Simulation summary

According to r2SCAN shifted to the HSE06 gap, LiYb(CN2)2 [Pbcn] has an index of refraction along a at a wavelength of 589 nm of 2.49, a b-axis refractive index at 589 nm of 1.79 and an index of refraction for c-polarized light (589 nm) of 1.85.
At the r2SCAN shifted to the HSE06 gap level, YScCmSbO7 [Imma] shows an index of refraction along a at a wavelength of 589 nm of 2.02, a b-axis refractive index at 589 nm of 2.01 and an index of refraction for c-polarized light (589 nm) of 2.01.
At the r2SCAN+rVV10 shifted to the HSE06 gap level, C8H26O4Pt2 [P-1] shows a n(589 nm) at 41° from the b axis of 1.75, a refractive index n for 589 nm light polarised at 43° to the c axis of 1.76 and a refractive index for 589 nm light polarised at an angle of 22° to the a-axis of 1.77.
At the r2SCAN shifted to the HSE06 gap level, CaGeSiO5 [C2/c] shows an index of refraction along a at a wavelength of 589 nm of 1.76, a refractive index along c* at a wavelength of 589 nm of 1.77 and a b-axis refractive index at 589 nm of 1.79.
At the r2SCAN+rVV10 shifted to the HSE06 gap level, TlPuBr5 [C2/c] shows a refractive index n for 589 nm light polarised at 31° to the c axis of 2.37, a b-axis refractive index at 589 nm of 2.53 and a refractive index for 589 nm light polarised at an angle of 55° to the a-axis of 2.56.
According to r2SCAN+U shifted to the HSE06 gap, V4O3F9 [P1] has a refractive index n for 589 nm light polarised at 53° to the c axis of 1.95, a refractive index for 589 nm light polarised at an angle of 32° to the a-axis of 2.09 and a refractive index n for 589 nm light polarised at 37° to the c axis of 2.18.
According to r2SCAN+U shifted to the HSE06 gap, LiTl2Cr3F12 [C2] has a refractive index n for 589 nm light polarised at 57° to the c axis of 1.61, a b-axis refractive index at 589 nm of 1.61 and a refractive index for 589 nm light polarised at an angle of 21° to the a-axis of 1.65.
According to r2SCAN+rVV10 shifted to the HSE06 gap, Rb3Sc3TiS8 [R-3m] has a n(E ⊥ c) at 589 nm of 3.05 and an index of refraction for c-polarized light (589 nm) of 2.41.
According to r2SCAN+rVV10 shifted to the HSE06 gap, BSF [P21/m] has a refractive index for 589 nm light polarised at an angle of 38° to the a-axis of 1.80, a refractive index n for 589 nm light polarised at 43° to the c axis of 1.90 and a b-axis refractive index at 589 nm of 2.10.
According to r2SCAN shifted to the HSE06 gap, double perovskite NaCa2IO6 has a refractive index n for 589 nm light polarised at 15° to the c axis of 1.79, a b-axis refractive index at 589 nm of 1.80 and a refractive index for 589 nm light polarised at an angle of 19° to the a-axis of 1.81.
According to r2SCAN+rVV10 shifted to the HSE06 gap, LuNb6Cl18 [R-3] has a n(E ⊥ c) at 589 nm of 2.60 and an index of refraction for c-polarized light (589 nm) of 2.61.
According to r2SCAN shifted to the HSE06 gap, K2(H3PO4)(SeO4) [Pc] has a refractive index n for 589 nm light polarised at 18° to the c axis of 1.54, a refractive index for 589 nm light polarised at an angle of 56° to the a-axis of 1.56 and a b-axis refractive index at 589 nm of 1.58.